| Formula | Space group | Theory | Calculated Eg^dir [eV] |
|---|---|---|---|
| SnTi2Se6 | C2/m | r²SCAN+D3(BJ) | 0.371 |
| C22H15Cl2O6P | P1 | PBEsol+D3(BJ) | 3.328 |